Compound & Space group & System & Theory & D(E) averaged from about 0.4 eV below to about 0.4 eV above E$_{F}$ [states/eV per atom] \\
\hline
TaSn$_{3}$S$_{4}$Se$_{4}$ & P2/m, no. 10 & Te substituting for S (next to 2 Sn and 1 Ta), 1 out of 8 & r2SCAN+SOC & 0.190 \\
Ta$_{3}$Ir & Pm$\bar{3}$n, no. 223 & Ti substituting for Ta, 1 out of 24 & PBEsol & 0.546 \\